Pm-3m NiAl(110) on Fm-3m CaO(100) was studied in r2SCAN+rVV10 (remark: this method failed a lab check: work of separation), where its separation work equals 0.848 J/m².

Pt(100)/CaCN2(01-12) was studied in r2SCAN+rVV10 with HSE06 band edges (remark: this method failed a lab check: a barrier's change between two metals on one substrate), where its barrier height ΦBn equals 2.93 eV and its barrier height ΦBp equals 1.92 eV.

Within derived from HSE06 and from an estimate of the branch point (r2SCAN+rVV10), tetragonal In2GeSe [No. 122] is found to have a shifted charge neutrality level (CNL) relative to the CBM of -0.018 eV.

Within r2SCAN meta-GGA, the tetragonal aluminium fluoride(101) surface [No. 129] is found to have an E_vac − E_VBM of 9.41 eV.

an orthorhombic BaTiO3(100)/CdSnP2(110) stack, fit 3 was studied in r2SCAN+rVV10, where its separation work equals 0.697 J/m², its shortest film–substrate distance equals 2.05 Å and its interface dipole barrier equals -0.0765 eV.

Within r2SCAN+rVV10 with HSE06 band edges, PaN(111)/Cu2ZnSiS4(010) (remark: this method failed a lab check: a barrier's change between two metals on one substrate) is found to have a barrier height ΦBn of 1.16 eV and a barrier height ΦBp of 1.54 eV.

Within r2SCAN+rVV10, a MgF2(101)/Pb2O3(10-2) stack is found to have a separation work of 0.620 J/m², a shortest film–substrate distance of 1.94 Å and an interface dipole barrier of 1.01 eV.

Fm-3m Al(110) on P21/m TaSe3(001) was studied in r2SCAN+rVV10, where its separation work equals 1.01 J/m², its shortest film–substrate distance equals 2.41 Å and its CPD equals -1.28 eV.

Within r2SCAN+rVV10, a CrB4(101)/Cu(100) stack is found to have a separation work of 3.13 J/m², a shortest film–substrate distance of 2.08 Å and a CPD of 0.688 eV.

I41/amd Sn(110) on Pm-3m LuMg(110), fit 2 was studied in r2SCAN+rVV10, where its separation work equals 2.21 J/m², its shortest film–substrate distance equals 2.92 Å and its CPD equals 0.649 eV.

a PtSn2(111)/WC(10-11) stack was studied in r2SCAN+rVV10, where its separation work equals 2.68 J/m², its shortest film–substrate distance equals 2.47 Å and its CPD equals 0.0210 eV.

Fd-3m LaRh2(100) on Fm-3m Cu(100), fit 3 was studied in r2SCAN+rVV10, where its separation work equals 2.94 J/m², its shortest film–substrate distance equals 2.48 Å and its CPD equals -0.588 eV.